[r²SCAN] YSc5Ni2 (Cmcm): average atomic basin volume of yttrium from Bader analysis = 20.1 Å3, average atomic basin volume of scandium from Bader analysis = 18.8 Å3, average atomic basin volume of nickel from Bader analysis = 30.5 Å3
[r²SCAN] intermetallic Sr2Ag (No. 140): average atomic basin volume of strontium from Bader analysis = 31.7 Å3, average atomic basin volume of silver from Bader analysis = 51.2 Å3
[r²SCAN+rVV10] RbPuSeS (No. 160): average atomic basin volume of rubidium from Bader analysis = 28.5 Å3, average atomic basin volume of plutonium from Bader analysis = 21.3 Å3, average atomic basin volume of selenium from Bader analysis = 36.6 Å3, average atomic basin volume of sulfur from Bader analysis = 34.0 Å3
[r²SCAN] CaCu2F8 (I422): average atomic basin volume of calcium from Bader analysis = 11.3 Å3, average atomic basin volume of copper from Bader analysis = 8.9 Å3, average atomic basin volume of fluorine from Bader analysis = 14.1 Å3